Calculated properties

a-HfO<sub>2</sub> with a surface OH coverage of 6.7 per nm², reaction [C5H7O2]* + HfCpCl3 → Cl* + [C5H7O2]Hf(C5H5)Cl2* (HfCpCl3 = trichloro(cyclopentadienyl)hafnium) at a full inhibitor layer of acetylacetone (enol) (bound by Hacac + OH* → C5H7O2* + H2O; 3.3 per nm²), 10 Pa gas pressure, 1.19 nm² cell by transition-state theory on r2SCAN+rVV10 (remark: not checked against measurements; from a constrained structure, not a true saddle; in the adsorbed product the ligand only bridges to the surface; one patch of a glass that a learned potential made; the product can fall back, so it assumes a further step that takes 1 s; the true top may be higher; with estimated vibrations) → log10 of the site-normalised net rate (s⁻¹) at 150 °C, parallel reactions not considered -12.9, log10 of the site-normalised net rate (s⁻¹) at 250 °C, parallel reactions not considered -13.2, log10 of the site-normalised net rate (s⁻¹) at 350 °C, parallel reactions not considered -13.5